Calculated properties

Cu2HfS3 in P2_1/m, (010) surface plane, 3.6 Å film | r2SCAN meta-GGA | surface energy γ: 0.4 J/m²
aragonite CaCO3 in Pnma, (001) surface, 15.9 Å film | DFT (PBEsol) | E_vac − E_VBM: 5.1 eV
La3PdGa3Ge2 in P-62m | OFR2 | near-Fermi-level density of states (DOS, window half-width ≈ 0.2 eV): 0.431 states/eV per atom
MnCoNiSe3 in P2_1/m, sheet, 1 layer | SOGGA (remark: doubtful) | near-Fermi-level density of states (DOS, window half-width ≈ 0.2 eV): 0.655 states/eV per atom | electron spin polarization in an energy window around E_F: 33.25 % | largest single-site spin moment (m_max): 3.099 μB
Ta3Mo, (001) film, about 11 Å thick ({332} on the underlying cubic axes), with Nb for the outermost Ta | DFT-LDA | work function: 4.1 eV
Cd2HgSe3 in P2_1, neutral cadmium on the mercury site (CdHg), 24-atom cell | HSE06 hybrid DFT | theoretical widest DOS gap near the Fermi level E_F: 1.095 eV | theoretical HOMO-LUMO energy gap ΔE_HL: 1.095 eV
WMo7 in P4/mmm, neutral Mo vacancy (site 1 of 4), 32-atom cell | r2SCAN meta-GGA (remark: doubtful) | near-Fermi-level density of states (DOS, window half-width ≈ 0.4 eV): 0.564 states/eV per atom
AgBSe2 in P-1, sheet, 1 layer | v2-sregTM | E_vac − E_VBM: 5.7 eV
IrAgGe2 in Pmn2_1, (100) surface plane, 7.4 Å film | DFT (PBEsol) | surface energy γ: 1.0 J/m²
AgInTe2 in I-42d, Zn substituting for In, 1 in 8 | DFT (PBEsol) | theoretical HOMO-LUMO energy gap ΔE_HL: 0.000 eV
Cu2SiTe3 in Imm2, (100) surface plane, 6.3 Å film | HSE06 hybrid DFT | work function: 5.5 eV
Sr4Ir2O9 in P-3m1 | MACE-MPA-0 (machine-learned potential) | formation enthalpy: -2.0 eV atom⁻¹
W6Ni7 in R-3m, (10-11) surface plane, 8.0 Å film | HSE06 hybrid DFT (remark: doubtful: it includes the strain energy of another functional's geometry) | surface energy γ: 3.1 J/m²
Mg2InBi in P4/mmm, silicon dopant on a bismuth site (SiBi), 1 in 8 | rev-vdW-DF2 | near-Fermi-level density of states (DOS, window half-width ≈ 0.4 eV): 0.389 states/eV per atom
Sb2Te3Se2 in Cm | rev-vdW-DF2 (remark: doubtful) | atomic volume: 33 A^3/atom
A15 niobium stannide, nickel dopant on a tin site (NiSn), 1 in 8 | vdW-DF2 | near-Fermi-level density of states (DOS, window half-width ≈ 0.4 eV): 1.261 states/eV per atom
MgCd2Hg2Te5 in R3m, (11-20) surface plane, 9.2 Å film | r2SCAN meta-GGA | theoretical VBM–CBM gap: 1.5 eV
Zn6S5Se in C222, neutral S vacancy (site 1 of 3), 24-atom cell, from the pure elements | PBEsol+D3 (remark: doubtful: it includes the strain energy of another functional's geometry) | defect formation enthalpy ΔH_f: 5.1 eV
T′-La2CuO4 in I4/mmm, Br substituting for O (4-fold site), 25% Br | WC | near-Fermi-level density of states (DOS, window half-width ≈ 0.4 eV): 0.020 states/eV per atom
PdAu in R-3m, silver dopant on a gold site (AgAu), 1 in 16 | r2SCAN meta-GGA | near-Fermi-level density of states (DOS, window half-width ≈ 0.4 eV): 0.677 states/eV per atom
SrPo in Fm-3m | HISS+SOC | theoretical minimum vertical band gap: 1.851 eV
americium diiodide in P2_1/c, (001) surface plane, 11.4 Å film | r2SCAN meta-GGA | E_vac − E_VBM: 3.5 eV
SrLa2Ag6 in P6/mmm | r2SCAN meta-GGA | formation enthalpy: -0.3 eV atom⁻¹
Hg2Zn3Se3Te2 in Cm, (010) surface plane, 4.2 Å film | r2SCAN meta-GGA | E_vac − E_VBM: 5.7 eV